Calculated properties

compound  case  theory  remark  result
amorphous InGaZnO4 of low density (5.24 g/cm³)  H atom (neighbours Ga at 1.64 Å (which has 4 O), Zn at 1.78 Å (3 O); nearest O at 2.79 and 2.82 Å) at an O vacancy holding two H (charge +1; as one H on metal and a hydroxyl; the missing O was bonded to 1 In, 1 Ga and 1 Zn; nearest metals Ga at 1.7 Å, Zn at 2.0 Å, Zn at 2.9 Å, In at 3.0 Å and In at 3.6 Å)  HSE06 on r²SCAN geometries  a learned potential made the glass  s-projected atomic spin population (PAW sphere) 0.002 electrons
amorphous gallium-zinc oxide (5:1 Ga:Zn)  Ga atom (neighbours O at 1.84, 1.85, 1.88 and 1.88 Å; nearest metal Ga at 2.97 Å; 4.73 Å from the defect) at an O vacancy (charge +1; the missing O was bonded to 2 Ga and 1 Zn; nearest metals Ga at 1.9 Å, Ga at 2.0 Å, Zn at 2.5 Å, Ga at 3.0 Å and Ga at 3.2 Å)  r2SCAN  a learned potential made the glass; this form is never the stable one in HSE06  s-projected atomic spin population (PAW sphere) 0.004 electrons; p-projected spin density integrated over the atomic PAW sphere 0.004 electrons; d spin density integrated over the atom's PAW sphere 0.001 electrons
amorphous In-Ga-Zn-O (In:Ga:Zn = 1:1:2)  Zn atom (neighbours O at 1.89, 1.93 and 1.94 Å; nearest metal Zn at 2.92 Å; 1.82 Å from the defect) at an O vacancy (charge +1; the missing O was bonded to 1 In, 1 Ga and 2 Zn; nearest metals Zn at 1.8 Å, In at 2.0 Å, Zn at 2.3 Å, Ga at 2.5 Å and Zn at 3.2 Å)  LAK on r²SCAN geometries  a learned potential made the glass; it may ionize in a larger cell; this form is never the stable one in HSE06  s-projected atomic spin population (PAW sphere) 0.033 electrons; p-projected spin density integrated over the atomic PAW sphere 0.034 electrons; d spin density integrated over the atom's PAW sphere 0.010 electrons
amorphous gallium-zinc oxide (1:1 Ga:Zn)  Ga atom (neighbours O at 1.84, 1.86 and 1.91 Å; H at 1.61 Å; nearest metal Ga at 2.86 Å; 1.55 Å from the defect) at an O vacancy holding one H (charge 0; as H on metal; the missing O was bonded to 2 Ga and 1 Zn; nearest metals Ga at 1.6 Å, Ga at 2.0 Å, Zn at 2.2 Å, Ga at 3.3 Å and Ga at 3.5 Å)  r2SCAN  a learned potential made the glass; it may ionize in a larger cell; this form is never the stable one in HSE06  s-projected atomic spin population (PAW sphere) -0.006 electrons; p-projected spin density integrated over the atomic PAW sphere -0.001 electrons; d spin density integrated over the atom's PAW sphere 0.013 electrons